Simulation summary

AgWF8 (P6_3mc, #186)
functional: r2SCAN+U
atomic volume: 14 Å³ per atom

ScCrSi (P4/nmm, #129)
functional: DFT (r2SCAN)
atomic volume: 17 Å³ per atom